First-principles data

Calculations on interstitial H near the interface of Si3N4 on the polar faces of GaN (1.0 Å into the amorphous Si3N4 from interface 1, the Ga face, (0001), of GaN against Si3N4, bonded to 1 N at charge +1, bonded to 1 Si at charge -1) with TASK (remark: one site in one model; one charge is only metastable; the defect moves or rebonds away from this site; the same calculation in HSE06 missed its lab check) yield an E_t − E_v (+1/0), GaN of 3.90 eV. With DFT-HSE06, we obtain for interstitial O near the Al2O3/GaN(0001) interface (3.8 Å into the amorphous Al2O3 from interface 1, the Ga face, (0001), of GaN against Al2O3, bonded to 2 Al + 1 O at charge 0, bonded to 3 Al at charge -2) (remark: one site in one model; this method missed its lab check) an E_t − E_v (0/-2), GaN of 1.12 eV, an E_c − E(0/-2), GaN of 2.09 eV, a (0/-2) charge transition level above the a-Al2O3 VBM of 1.94 eV and a thermodynamic transition level (0/-2), energy below the conduction band minimum of amorphous Al2O3 of 3.50 eV.